Computed values

## Hf3PtSe8 (space group C2/m), neutral Hf vacancy (site 1 of 2), 36-atom cell
HSE06+D3(BJ) results
remark: doubtful
computed widest gap near the Fermi level: 0.624 eV

## Pd₂B (space group Pnnm, No. 58), Li_Pd defect, 1 in 16
r²SCAN+SOC results
density of states within about 0.4 eV of the Fermi level: 0.251 states/eV per atom

## LaAuSb (space group P6₃/mmc, No. 194), Sn_Sb defect, 1 in 12
PBEsol results
remark: doubtful
substitution energy: 0.45 eV

## ordered Pb₂SnSe₂.₅Te₀.₅ (space group P3m1, No. 156)
DD-PBE0 results
computed widest gap near the Fermi level: 0.381 eV
computed gap between filled and empty levels: 0.381 eV

## Y3Pt2Ni (space group P21/m), (010) surface, 8.7 Å film
r²SCAN results
mean distance to the nearest neighbour: 2.727 Å
distance between the film's outermost nuclei: 6.446 Å
shortest distance between two atoms: 2.554 Å

## GdMnO₃ (100) surface (space group Pnma, No. 62), 11.1 Å film
PBEsol results
remark: not the ground state
largest spin moment on one atom: 6.890 μB

## WCr, (001) film, about 12 Å thick, with Ta for the outermost W
HISS results
work function: 4.48 eV

## HfTi3Ni4Si4 (space group P-43m)
MACE-MPA-0 (machine-learned potential) results
bulk modulus: 149 GPa

## NaMn₃O₆ (010) surface (space group C2/m, No. 12), 12.6 Å film
r²SCAN+rVV10 results
remark: doubtful: the gap is so narrow that the bands may be crossed or inverted
computed band gap: 0.10 eV

## Ag₁₁AuSn₄ (space group Pm, No. 6), close pair
HSE03 results
remark: doubtful: it includes the strain energy of another functional's geometry
interaction energy of the pair (negative for attraction): 0.039 eV

## Ga4P3Sb (space group I-42m), neutral P vacancy (site 1 of 2), 32-atom cell
r²SCAN results
mean outward shift of the defect site's first shell of neighbours: -0.115 Å
largest shift of a host atom: 0.724 Å

## La2Al2Ge (space group Cmcm), (100) surface, 6.1 Å film
r²SCAN results
remark: doubtful: the cells may differ in a second way, such as a distortion that only some of them made, so their differences needn't come from the stated change
work function: 3.18 eV

## CrPdAs (space group Pnma, No. 62)
PBEsol results
volume: 14.8 Å³/atom

## Sr₂SnSbP (space group Cm, No. 8)
LAK results
hole mass (harmonic mean over directions): 0.286 m_e

## Zr₂Ni₂GaSb (space group I4̄2d, No. 122)
MACE-MPA-0 (machine-learned potential) results
energy of formation: -0.67 eV/atom

## NbIrCuAl (110) surface (space group F4̄3m, No. 216), 4.3 Å film
r²SCAN results
work function: 4.52 eV